First-principles data

| Crystal | Symmetry | System | Method | Result |
|---|---|---|---|---|
| cubic ZrTi₂Ru | F4̄3m, #216 | - | r2SCAN | ρ 6.96 g cm⁻³; formation energy ΔE_cp relative to the most competing phases 142 meV per atom; cohesive energy (E_coh) 5.63 eV per atom; total DOS at the Fermi energy 0.74 per eV per atom |
| orthorhombic Co₂GeO₅ | Pnnm, #58 | - | r2SCAN+U | ρ 4.85 g cm⁻³; formation energy ΔE_cp relative to the most competing phases 139 meV per atom |
| hexagonal La₃NbS₅ | P6₃/m, #176 | - | r2SCAN+rVV10 | ρ 4.83 g cm⁻³; formation energy ΔE_cp relative to the most competing phases 223 meV per atom; cohesive energy (E_coh) 5.91 eV per atom; total DOS at the Fermi energy 0.18 per eV per atom |
| monoclinic Zn₂Ti₂O₅ | Pm, #6 | - | r2SCAN+U | ρ 4.94 g cm⁻³; formation energy ΔE_cp relative to the most competing phases 56 meV per atom; total DOS at the Fermi energy 0.05 per eV per atom |
| Cr4Pd | I4/m | - | optB86b-vdW | ρ 8.32 g cm⁻³; formation energy ΔE_cp relative to the most competing phases 172 meV per atom; total DOS at the Fermi energy 0.89 per eV per atom |
| monoclinic Na₄WO₅ | C2/m, #12 | - | r2SCAN | ρ 4.98 g cm⁻³; formation energy ΔE_cp relative to the most competing phases 6 meV per atom; cohesive energy (E_coh) 4.82 eV per atom |
| orthorhombic HfGe₃ | Pmma, #51 | - | r2SCAN | ρ 8.67 g cm⁻³; formation energy ΔE_cp relative to the most competing phases 34 meV per atom; cohesive energy (E_coh) 4.83 eV per atom; total DOS at the Fermi energy 0.21 per eV per atom |
| hexagonal Mo₃CoP₄ | P6₃/mmc, #194 | - | r2SCAN+rVV10 | ρ 7.15 g cm⁻³; formation energy ΔE_cp relative to the most competing phases 0 meV per atom; cohesive energy (E_coh) 5.33 eV per atom; total DOS at the Fermi energy 0.32 per eV per atom |
| SrMo2SnAs6 | P-1 | - | r2SCAN | ρ 6.48 g cm⁻³; formation energy ΔE_cp relative to the most competing phases 66 meV per atom; cohesive energy (E_coh) 3.75 eV per atom; total DOS at the Fermi energy 0.24 per eV per atom |
| HgSnAs2 | R-3m | - | r2SCAN+rVV10 | ρ 8.61 g cm⁻³; formation energy ΔE_cp relative to the most competing phases 116 meV per atom; cohesive energy (E_coh) 2.52 eV per atom; total DOS at the Fermi energy 0.49 per eV per atom |
| monoclinic ScTiSbO₆ | P2₁, #4 | - | r2SCAN+rVV10 | ρ 5.11 g cm⁻³; formation energy ΔE_cp relative to the most competing phases 5 meV per atom; cohesive energy (E_coh) 6.09 eV per atom |
| orthorhombic YRu₂O₅ | Pnma, #62 | non-spin-polarized | r2SCAN+rVV10 | ρ 7.12 g cm⁻³; cohesive energy (E_coh) 6.02 eV per atom; total DOS at the Fermi energy 0.304 per eV per atom |
| triclinic HfWO₄ | P1̄, #2 | - | r2SCAN+U | ρ 8.72 g cm⁻³; formation energy ΔE_cp relative to the most competing phases 146 meV per atom |
| monoclinic PbHfO₄ | P2/c, #13 | - | r2SCAN | ρ 8.30 g cm⁻³; formation energy ΔE_cp relative to the most competing phases 75 meV per atom; cohesive energy (E_coh) 5.73 eV per atom |
| tetragonal PrBi₂O₄Cl | P4/mmm, #123 | - | r2SCAN+rVV10 | ρ 7.87 g cm⁻³; formation energy ΔE_cp relative to the most competing phases -56 meV per atom |
| In2C | P2 | - | r2SCAN | ρ 6.19 g cm⁻³ |
| monoclinic Sr₂LaAlO₅ | C2, #5 | non-spin-polarized | r2SCAN+U | ρ 5.61 g cm⁻³ |
| hexagonal YTa₃N₆ | P6₃/m, #176 | - | r2SCAN | ρ 9.61 g cm⁻³; formation energy ΔE_cp relative to the most competing phases 97 meV per atom; cohesive energy (E_coh) 7.01 eV per atom |
| cubic Ni₂Cu₃ | P4₁32, #213 | - | r2SCAN | ρ 9.08 g cm⁻³; formation energy ΔE_cp relative to the most competing phases 64 meV per atom; cohesive energy (E_coh) 4.13 eV per atom; total DOS at the Fermi energy 0.84 per eV per atom |
| Sr3Y2Sb4 | I-4 | - | r2SCAN | ρ 5.04 g cm⁻³; formation energy ΔE_cp relative to the most competing phases 101 meV per atom; cohesive energy (E_coh) 3.87 eV per atom |
| cubic In₈C | Fm3̄m, #225 | - | r2SCAN | ρ 7.08 g cm⁻³; formation energy ΔE_cp relative to the most competing phases 383 meV per atom; cohesive energy (E_coh) 2.60 eV per atom; total DOS at the Fermi energy 0.40 per eV per atom |
| triclinic TiW₂O₇ | P1̄, #2 | - | r2SCAN+U+rVV10 | ρ 7.84 g cm⁻³; formation energy ΔE_cp relative to the most competing phases 41 meV per atom |
| tetragonal Cr₆C | P4/mmm, #123 | - | r2SCAN | ρ 6.51 g cm⁻³; formation energy ΔE_cp relative to the most competing phases 33 meV per atom; cohesive energy (E_coh) 4.05 eV per atom; total DOS at the Fermi energy 0.19 per eV per atom |
| monoclinic Rb₂SrBeH₆ | P2₁, #4 | - | r2SCAN | ρ 2.74 g cm⁻³; cohesive energy (E_coh) 2.52 eV per atom |